Calculated properties

the reaction Ru(CH3)Cp(CO)2* → Ru(cyclo[CCHCHCHCH])(CH3)(CO)2* + H* on Ru(0001) precovered with 10.1 H per nm², 1.59 nm² cell by RPBE//rev-vdW-DF2 (remark: the search may have missed a lower arrangement of the layer) => intrinsic activation energy of the surface step, from the adsorbed reactant 0.70 eV, apparent activation energy relative to the gas-phase reactant 0.65 eV, ΔE_TS relative to the clean surface (gas-phase reference for both) 0.69 eV
the reaction Ru(acac)2* → Ru(acac)* + acac* on Al-terminated RuAl(100) precovered with 7.4 Al per nm², 1.61 nm² cell, acac: acetylacetonate by RPBE//rev-vdW-DF2 => intrinsic activation energy of the surface step, from the adsorbed reactant 0.14 eV